Within DFT-r2SCAN, trigonal silver gold niobium sulfide (AgAuNb2S4) (P-3m1) is found to have an ε″ (interband, 3 eV) of 8.2 and an ε″ (interband, 5 eV) of 13.

tetragonal yttrium rhenium boride (YRe4B4) (P42/nmc) was studied in DFT-r2SCAN, where its ε″ (interband, 3 eV) equals 13 and its ε″ (interband, 5 eV) equals 12.

Within DFT-r2SCAN, hexagonal Y-Au compound YAu3 (P63/mmc) is found to have an ε″ (interband, 0.5 eV) of 62, an ε″ (interband, 0.75 eV) of 75, an ε″ (interband, 1 eV) of 41, an ε″ (interband, 1.25 eV) of 30, an ε″ (interband, 1.5 eV) of 18 and an ε″ (interband, 2 eV) of 8.9.

Y4AgAl12 (Im-3m) was studied in DFT-r2SCAN, where its ε″ (interband, 0.5 eV) equals 101, its ε″ (interband, 0.75 eV) equals 45, its ε″ (interband, 1 eV) equals 40, its ε″ (interband, 1.25 eV) equals 32, its ε″ (interband, 1.5 eV) equals 36 and its ε″ (interband, 2 eV) equals 27.

Within DFT-r2SCAN, orthorhombic Ag-Zn-Ga compound Ag2ZnGa3 (Pmm2) is found to have an ε″ (interband, 3 eV) of 8.3 and an ε″ (interband, 5 eV) of 2.8.

Within DFT-r2SCAN, Ba2ScPt4Ga3 (P-4m2) is found to have an ε″ (interband, 3 eV) of 7.9 and an ε″ (interband, 5 eV) of 5.9.

Ir2ZnB (P63/mmc) was studied in DFT-r2SCAN, where its ε″ (interband, 3 eV) equals 9.0 and its ε″ (interband, 5 eV) equals 7.4.

monoclinic Au6 Ba2 Ge1 Si1 (C2/m) was studied in DFT-r2SCAN, where its ε″ (interband, 0.5 eV) equals 70, its ε″ (interband, 0.75 eV) equals 49, its ε″ (interband, 1 eV) equals 26, its ε″ (interband, 1.25 eV) equals 21, its ε″ (interband, 1.5 eV) equals 19 and its ε″ (interband, 2 eV) equals 13.